| Crystal | System | Method | Remark | Wall energy [mJ/m²] | Barrier for the whole wall to move one step (with oxygen staying in its cation tetrahedron) [mJ/m²] |
|---|---|---|---|---|---|
| the 180° domain wall on (010) in polar orthorhombic (Pca21) ZrO2 | with the tetragonal pattern reversed and the polar layers in register, which is locally Pbca, at -1% biaxial strain across the polar axis | HSE06 on r²SCAN+rVV10 geometries | not checked against measurements | -22.9 | 401.1 |